compound & symmetry & case & theory & remark & formation energy E$_f$ [eV] \\
\hline
PbSnSSe & R3m & S$_{Se}^{0}$ defect, 28-atom supercell, elemental reference states & PET-OMAD-S (machine-learned potential) & - & 0.0 \\
Ge$_5$SiN$_8$ & Pm & V$_{N}^{0}$ defect (site 6 of 8), 28-atom supercell, elemental reference states & PBEsol+D3 & doubtful: it includes the strain energy of another functional's geometry & 2.6 \\
MnRh2Ti & Fm-3m & neutral Mn-on-Rh antisite, 32-atom cell, from the pure elements & PBEsol & - & 1.2 \\
CdHgSnS$_4$ & I$\bar{4}$ & Sn$_{Hg}^{0}$ defect, 35-atom supercell, elemental reference states & PBE & - & 0.2 \\
AlBAs$_2$ & P$\bar{4}$m2 & As$_{Al}^{0}$ defect, 32-atom supercell, elemental reference states & rev-vdW-DF2 & doubtful: it includes the strain energy of another functional's geometry & 2.4 \\
Sc$_2$BiO$_4$Cl & P4/mmm & V$_{Cl}^{0}$ defect, 32-atom supercell, elemental reference states & MACE-MPA-0+D3(BJ) (machine-learned potential) & - & 4.1 \\
Ga$_2$SeS & P$\bar{6}$m2 & V$_{Se}^{0}$ defect, 32-atom supercell, elemental reference states & PBEsol+D3(BJ) & doubtful: it includes the strain energy of another functional's geometry & 2.9 \\
Ge3N4 & P31c & neutral N vacancy (site 2 of 4), 28-atom cell, Ge-rich & AM05 & - & 2.4 \\
Ge$_7$SeTe$_6$ & R3 & Ge$_{Te}^{0}$ defect (site 2 of 2), 28-atom supercell, elemental reference states & r2SCAN & doubtful & 1.5 \\
InAlSb$_2$ & Pmn2$_1$ & V$_{In}^{0}$ defect, 32-atom supercell, elemental reference states & PET-OMat-S (machine-learned potential) & - & 2.2 \\
Sc$_3$InN$_4$ & R$\bar{3}$m & V$_{In}^{0}$ defect, 32-atom supercell, elemental reference states & SevenNet-0 (machine-learned potential) & - & 2.7 \\
trigonal Se & P3$_1$21 & O$_{i}^{0}$ defect, 27-atom supercell, elemental reference states & PBE+D3(BJ) & doubtful: it includes the strain energy of another functional's geometry & -0.3 \\
In$_3$Al$_3$P$_2$Sb$_4$ & P3m1 & V$_{P}^{0}$ defect (site 2 of 2), 36-atom supercell, elemental reference states & LDA & doubtful: it includes the strain energy of another functional's geometry & 2.8 \\
Ga2CS & P3m1 & neutral Ga vacancy (4-fold site), under +2% of biaxial strain in the (0001) plane (on the ordered crystal's own axes), 36-atom cell, from the pure elements & rSCAN & doubtful: it includes the strain energy of another functional's geometry & 3.2 \\
Si$_4$Ge$_3$C & P$\bar{4}$3m & Si$_{C}^{0}$ defect, 32-atom supercell, elemental reference states & PBEsol & doubtful: it includes the strain energy of another functional's geometry & -1.9 \\
ScGa$_2$AlO$_6$ & Cm & V$_{Ga}^{0}$ defect (site 1 of 2), 30-atom supercell, elemental reference states & LDA & doubtful: it includes the strain energy of another functional's geometry & 8.7 \\
Ga$_4$AlAs$_5$ & Cm & V$_{As}^{0}$ defect (site 2 of 5), 30-atom supercell, elemental reference states & MACE-MPA-0 (machine-learned potential) & - & 2.8 \\
monoclinic WO3 & P21/c & neutral W vacancy (site 1 of 2), 32-atom cell, O-rich & PBEsol & - & 3.1 \\
In$_3$Al$_2$As$_5$ & R3m & In$_{Al}^{0}$ defect (site 1 of 2), 40-atom supercell, elemental reference states & MACE-MPA-0+D3(BJ) (machine-learned potential) & - & 0.3 \\
rock-salt BaO & Fm-3m & neutral O vacancy, 32-atom cell, Ba-rich & PBE+D3(BJ) & doubtful: it includes the strain energy of another functional's geometry & 1.1 \\
SrAg$_2$Si$_2$ & I4/mmm & Si$_{i}^{0}$ defect, 25-atom supercell, elemental reference states & PBE & doubtful: it includes the strain energy of another functional's geometry & 3.0 \\
Zn6S2Se3Te & Pm & neutral S vacancy (site 2 of 2), 24-atom cell, from the pure elements & PBEsol & - & 3.7 \\
InGaAl2N4 & Pm & neutral Ga-on-Al antisite (site 1 of 2), 32-atom cell, from the pure elements & PET-OMAD-S (machine-learned potential) & - & 1.8 \\
spinel MgAl$_2$S$_4$ & - & V$_{Mg}^{0}$ defect, 28-atom supercell, elemental reference states & PET-OMat-S (machine-learned potential) & - & 5.0 \\